First-principles data

compound, symmetry, system, functional, remark, result
VCr3, Cmcm, "neutral C interstitial, 32-atom cell", GGA-PBEsol, -, average DOS within approximately ±0.4 eV of the Fermi level 0.644 states/eV per atom
Zn2Mg9Sr3, Immm, -, r2SCAN+D3(BJ)+SOC, -, average DOS within approximately ±0.4 eV of the Fermi level 0.540 states/eV per atom
MoNb7, P4/mmm, "neutral Mo on the Nb site (site 2 of 4), 32-atom cell", HISS, -, average DOS within approximately ±0.4 eV of the Fermi level 1.020 states/eV per atom
Ni9Ti2Sb, P4/mmm, -, SOGGA, -, average DOS within approximately ±0.4 eV of the Fermi level 0.466 states/eV per atom
Ti4Zr3HfAs4, Amm2, -, GGA-PBEsol, -, "average DOS within approximately ±0.4 eV of the Fermi level 0.588 states/eV per atom; G_VRH 76.72 GPa; Young's modulus (Voigt–Reuss–Hill average) 196.7 GPa; highest Γ-point phonon frequency of the simulation cell 355.5 cm^-1; energy of mixing ΔE_mix (reference states: ZrTiAs and HfTiAs, both in space group I4/mmm) 0.359 meV/atom; Voigt-Reuss-Hill Poisson ratio ν_VRH 0.282"
Ga8CuMg2, Cmmm, "Sn incorporated on the Ga sublattice (site 2 of 3), 1 in 24", r²SCAN, -, average DOS within approximately ±0.4 eV of the Fermi level 0.336 states/eV per atom
RhTi2C, R-3m, "neutral C vacancy, 28-atom cell", r²SCAN, -, average DOS within approximately ±0.4 eV of the Fermi level 0.688 states/eV per atom
Zn6CuRh, Pmm2, -, r2SCAN+SOC, -, average DOS within approximately ±0.4 eV of the Fermi level 0.283 states/eV per atom
Ni2RhHf, P4/mmm, -, N12, -, average DOS within approximately ±0.4 eV of the Fermi level 0.917 states/eV per atom; spin polarization near the Fermi level -1.48 %; largest local spin magnetic moment μ_spin 0.020 μB
In3Ag5, P3m1, "Pt incorporated on the Ag sublattice (site 3 of 5), 1 in 20", TASK, -, average DOS within approximately ±0.4 eV of the Fermi level 0.303 states/eV per atom
Zr8C5N3, R-3m, "P incorporated on the C sublattice (site 1 of 3), 20% P", DFT-LDA, -, average DOS within approximately ±0.4 eV of the Fermi level 0.277 states/eV per atom
Ge3C2, Imm2, "neutral Ge vacancy (next to 2 C), 30-atom cell", r2SCAN+D3(BJ)-ATM+SOC, -, average DOS within approximately ±0.4 eV of the Fermi level 0.140 states/eV per atom
Zn5Ag2Ir, C2/m, "neutral Ag vacancy, 32-atom cell", r²SCAN, -, average DOS within approximately ±0.4 eV of the Fermi level 0.290 states/eV per atom
Pd5Ba, P6/mmm, -, r2SCAN-L, -, average DOS within approximately ±0.4 eV of the Fermi level 0.867 states/eV per atom
Nb3Ti2Ge3, P63/mcm, "Sc incorporated on the Ti sublattice, 1 in 8", r²SCAN, "doubtful: the cells may differ in a second way, such as a distortion that only some of them made, so their differences needn't come from the stated change", average DOS within approximately ±0.4 eV of the Fermi level 0.751 states/eV per atom
Nb5TaAs3P3, Imm2, "neutral P vacancy (site 1 of 3), 48-atom cell", GGA-PBEsol, -, average DOS within approximately ±0.4 eV of the Fermi level 0.335 states/eV per atom